Calculations on Co4Zn (space group I4/m) with HSE06 (remark: doubtful: it includes the strain energy of another functional's geometry) yield a formation energy from the elements of -0.07 eV atom⁻¹.

Calculations on a sheet of Cu2Sb2Se5 (space group C2/m) (1 layer) with rVV10 yield a formation energy from the elements of -0.04 eV atom⁻¹.